Calculated properties

With HSE06 + spin-orbit coupling, we obtain for the B_Si impurity at film site 3 in wide sample 8 of the Si/a-Ti0.50Si0.50 interface (local coordination 6 Ti + 1 Si) a segregation energy E_seg from the bulk of -0.42 eV and a ΔΦ_Bn of 0.057 eV.
Calculations on B for Si in plane 3 (site 1, with 2 Ge and 2 Si as neighbours) at a contact of amorphous Ti0.50(Si,Ge)0.50 on Si0.5Ge0.5, sample 6 with HSE06 + spin-orbit coupling yield a segregation energy E_seg from the bulk of -0.53 eV and a ΔΦ_Bn of 0.416 eV.
With HSE06 + spin-orbit coupling, we obtain for substitutional P on Si site 6 (4 Ti and 3 Si neighbours) in plane 1 of the a-Ti0.50Si0.50/Si contact (wide sample 4) a segregation energy E_seg from the bulk of -0.95 eV and a ΔΦ_Bn of 0.006 eV.
Calculations on sample 2 of Si0.5Ge0.5 contacted by amorphous Ti0.62(Si,Ge)0.38 with the Si atom at site 1 of plane 3 (adjacent to 1 Ge and 3 Si) replaced by P with HSE06 + spin-orbit coupling yield a segregation energy E_seg from the bulk of -0.89 eV and a ΔΦ_Bn of -0.520 eV.
With HSE06 + spin-orbit coupling, we obtain for a substitutional arsenic dopant at the a-Ti0.50(Si,Ge)0.50-on-Si0.5Ge0.5 contact (wide sample 3, atomic layer 4, Si site 1, neighbouring atoms: 2 Ge and 2 Si) a segregation energy E_seg from the bulk of -0.83 eV and a ΔΦ_Bn of -0.327 eV.